Calculated properties

Crystal & Case & Method & Remark & Ground-state partial charge on Hf from Bader analysis [e] & Bader charge of Hf with the core hole (hole charge included) [e] \\
\hline
clean (001)-oriented monoclinic HfO2 surface & surface Hf atom (bonded to 5 O, and to N of the adsorbate; 0.8 Å below the adsorbate-free surface's top heavy atom) beside intact adsorbed N2H4, adsorbate coverage of 0.95 per nm² & r²SCAN on r²SCAN+rVV10 geometries & the surface is metastable, as it has a lower form & 2.59 & 2.71 \\